TaRu [P4/nmm] | r2SCAN (remark: doubtful) | density 14.62 g/cm3; vs expt.: TaRu (L1_0, P4/mmm): density 14.83 g/cm³